According to r²SCAN+rVV10, CdGe₃Br₈ in R3̄m, rhombohedral has a Bader partial charge averaged over Cd sites of 1.08 e, a Bader partial charge averaged over Ge sites of 1.00 e and a Bader partial charge averaged over Br sites of -0.51 e.
According to r²SCAN, UNiSb2 in P4/nmm has a Bader partial charge averaged over U sites of 1.48 e, a Bader partial charge averaged over Ni sites of -0.38 e and a Bader partial charge averaged over Sb sites of -0.55 e.
At the r²SCAN+rVV10 level, CdC₂H₃PO₃·H₂O in Pmn2₁, orthorhombic shows a Bader partial charge averaged over Cd sites of 1.42 e, a Bader partial charge averaged over H sites of 0.30 e, a Bader partial charge averaged over C sites of -0.41 e, a Bader partial charge averaged over P sites of 3.67 e and a Bader partial charge averaged over O sites of -1.44 e.
According to r²SCAN, CsGaH₃ in P1̄, triclinic has a Bader partial charge averaged over Cs sites of 0.83 e, a Bader partial charge averaged over Ga sites of 0.66 e and a Bader partial charge averaged over H sites of -0.50 e.
At the r²SCAN level, HfRhIrIn in I-4m2 shows a Bader partial charge averaged over Hf sites of 1.78 e, a Bader partial charge averaged over Rh sites of -0.88 e, a Bader partial charge averaged over Ir sites of -1.46 e and a Bader partial charge averaged over In sites of 0.56 e.
According to r²SCAN, Y₃ZnGa₂ in P3̄m1, trigonal has a Bader partial charge averaged over Y sites of 1.46 e, a Bader partial charge averaged over Zn sites of -1.19 e and a Bader partial charge averaged over Ga sites of -1.59 e.
According to r²SCAN, Zr₃Ni₂PtZn₃ in P6̄2m, hexagonal has a Bader partial charge averaged over Zr sites of 1.59 e, a Bader partial charge averaged over Ni sites of -1.35 e, a Bader partial charge averaged over Pt sites of -1.45 e and a Bader partial charge averaged over Zn sites of -0.20 e.
According to r²SCAN+U, YbPuSi₂O₇ in C2, monoclinic has a Bader partial charge averaged over Yb sites of 2.10 e, a Bader partial charge averaged over Pu sites of 2.33 e, a Bader partial charge averaged over Si sites of 3.33 e and a Bader partial charge averaged over O sites of -1.58 e.
At the r²SCAN level, Ti₂FeAl₃ in P6₃/mmc, hexagonal shows a Bader partial charge averaged over Ti sites of 1.09 e, a Bader partial charge averaged over Fe sites of -2.89 e and a Bader partial charge averaged over Al sites of 0.23 e.
At the r²SCAN level, V₄MoIr₅ in P4/mmm, tetragonal shows a Bader partial charge averaged over V sites of 1.22 e, a Bader partial charge averaged over Mo sites of 0.85 e and a Bader partial charge averaged over Ir sites of -1.15 e.
At the r²SCAN level, Ba₃SrPt₃ in R3̄, rhombohedral shows a Bader partial charge averaged over Ba sites of 1.13 e, a Bader partial charge averaged over Sr sites of 1.32 e and a Bader partial charge averaged over Pt sites of -1.57 e.
At the r²SCAN level, boron phosphide in R3̄m, rhombohedral shows a Bader partial charge averaged over B sites of 0.67 e and a Bader partial charge averaged over P sites of -0.67 e.